Calculated properties

compound  symmetry  system  functional  mean atomic volume [A^3/atom]
LuAgP2  P4/nmm  -  PBEsol  17.2
Mg2ZnO3  P2_1/m  -  r2SCAN+rVV10  11.0
Pb2In2S3Po2  P-3m1  +0.8% biaxial strain in the (0001) plane  rVV10  29.5
cesium tribromide  R-3m  -  PBEsol  56.7
Y3Pt2AuIn3  P-62m  -  PBEsol+U  21.4
calcium hydride fluoride  P4/nmm  -  PBEsol+D3  12.9
Rb2Na2AuBr2Cl  P2/m  -  r²SCAN  34.0
HfZrTa4Mo2C6  Pm  +1.5% biaxial strain in the (010) plane  PBEsol  12.5